Calculated properties

PBE+D3(BJ) run on Na2O (space group Fm-3m), at 15 GPa finished: electron band mass = 0.37 m₀
DFT (PBEsol) run on Lu2VPO8 (space group I-4m2) finished: electron band mass = 1.74 m₀
DFT (PBEsol) run on ordered Sc0.5Ga0.5N (space group R-3m), on the lattice of ScInN2 finished: electron band mass = 0.53 m₀
DFT (PBEsol) run on BeZnS2 (space group P3m1) finished: electron band mass = 0.46 m₀